{"compound": "gaseous RhH(EtCp)I(CO)", "method": "ωB97X-D3(BJ)", "μ [D]": 5.40}
{"compound": "isolated Au adatom on Mo(110) under 1.5% biaxial tensile strain", "method": "RPBE", "remark": "not checked against measurements", "hopping diffusion barrier E_hop along the lowest-barrier direction [eV]": 0.166}
{"compound": "ordered Hf0.5Zr0.5O2", "space_group": "P21, #4", "system": "substitutional Sr on the Hf site, an ordered alloy", "method": "DD-RSH-CAM", "closest strontium–oxygen distance, charge state 0 [Å]": 2.33, "off-centre displacement of the Sr atom at charge 0 [Å]": 0.24, "closest strontium–oxygen distance, charge state -2 [Å]": 2.25, "off-centre displacement of the Sr atom at charge -2 [Å]": 0.11}
{"compound": "CH3CH2CH2CH2* ⟶ CH3CH2CH2CH* + H* on the Si-terminated ZrSi2(021) surface (c < a < b)", "method": "RPBE//rev-vdW-DF2", "remark": "not checked against measurements", "Δ_rE for separately adsorbed species [eV]": 0.35}